DFT results

* A15 Nb3Ga (Pm-3n), -1.5% strain applied along the [001] axis: PET-OMAD-S (machine-learned potential) E(ε) − E(0) 2.187 meV/atom, longitudinal stress in uniaxial tension (+) or compression (−) -2.893 GPa
* Mn2NiZnAl4 (Pmmm): PBEsol calculated energy band gap 0.00 eV
* Ba2FeNbO6 (P4/mmm), +3% biaxial strain in (001), no Poisson relaxation: PBE (remark: not the ground state) calculated energy band gap 0.00 eV
* HfTiO4 (I-4m2), (001) plane strained biaxially by +1.2%: r2SCAN calculated energy band gap 2.58 eV [experiment: HfTiO4 (orthorhombic, Pbcn): optical gap 3.42 eV (film, as deposited, indirect allowed transition, XPS Hf:Ti 0.48:0.52, optical absorption)]
* AgInSn (F-43m): PBEsol DOS near E_F (about ±0.2 eV) 0.303 states/eV per atom, mean carrier speed at the Fermi energy 9.797 10⁵ m/s, elastic stiffness constant C11 55.44 GPa, elastic stiffness constant C12 56.38 GPa, elastic stiffness constant C44 1.46 GPa
* Pb2SnGeS4, isolated sheet: HSE06@PBE (remark: doubtful) electron affinity 2.40 eV
* KCNTe (Pbcm): PET-OMAD-S (machine-learned potential) lowest zone-center optical phonon frequency (negative if imaginary) 42.28 cm-1
* InAlN2 (P3m1), (0001) plane strained biaxially by +1.5%: PBE lattice constant a 3.386 angstrom, unit-cell edge length c 5.454 angstrom, volumetric mass density 5.206 g/cc, average nearest-neighbour interatomic distance 1.978 angstrom, minimum first-shell coordination distance d_min of N 1.879 angstrom, longest center-to-vertex distance in the N coordination polyhedron 2.208 angstrom
* MgGaP2C2 (Pmm2): r2SCAN (remark: doubtful) DOS near E_F (about ±0.2 eV) 0.247 states/eV per atom
* Sc4YN5 (Immm): LDA calculated energy band gap 0.00 eV
* HfNb2MoN4 (P2/m): PBEsol average distance from the Hf site to its 6 nearest neighbors 2.241 angstrom
* Ba2ZrNbO6 (P4/mmm), started as P4mm: r2SCAN cell volume per atom 14.3 Å³/atom